Calculated properties

bixbyite indium sesquioxide, vacancy on the O sublattice, charge-neutral
functional: HSE06 (partly with r2SCAN force constants) + T-matrix
remark: not checked against measurements; a lower structure may have been missed; this charge state may not be the stable one
resonant phonon-scattering frequency: 1.9 THz

boron nitride (BN) in F-43m, no. 216, Y_{B} defect, charge-neutral
functional: HSE06 (partly with r2SCAN force constants) + T-matrix
remark: not checked against measurements; from a small supercell, whose images affect the defect strongly
resonant phonon-scattering frequency: 4.4 THz

4H-silicon carbide, O_{C} defect, 4H phase, O displaced from the C h site on relaxation, charge-neutral defect
functional: PBEsol (partly with r2SCAN force constants) + T-matrix
remark: not checked against measurements; from a small supercell, whose images affect the defect strongly
resonant phonon-scattering frequency: 4.6 THz

diamond cubic silicon in Fd-3m, no. 227, C_{i} defect, charge-neutral
functional: PBEsol (partly with r2SCAN force constants) + T-matrix
remark: not checked against measurements; rough, as its electronic state depends on the k-points; rough, as it relaxed to another structure than r2SCAN's; that move may be an artifact of one k-point; rough, as its distortion may be an artifact of one k-point
resonant phonon-scattering frequency: 1.9 THz

zinc-blende GeSi in F-43m, Nb on Si's site, ordered model, charge -1, 2 unpaired electrons
functional: PBEsol (partly with r2SCAN force constants) + T-matrix
remark: not checked against measurements; leaves out scattering by the defect's spin or reorientation; from a small supercell, whose images affect the defect strongly; the real, disordered material conducts heat much less well
resonant phonon-scattering frequency: 1.7 THz

zinc-blende gallium(III) phosphide, In_{Ga} defect, charge-neutral
functional: r2SCAN + T-matrix
remark: not checked against measurements
resonant phonon-scattering frequency: 2.3 THz

wurtzite GaN in P63mc, B on Ga's site, neutral
functional: r2SCAN + T-matrix
remark: not checked against measurements
resonant phonon-scattering frequency: 7.7 THz

β-gallia in C2/m, no. 12, Sb_{Ga} defect, neutral defect on the octahedrally coordinated Ga site
functional: HSE06 (partly with r2SCAN force constants) + T-matrix
remark: not checked against measurements
resonant phonon-scattering frequency: 1.8 THz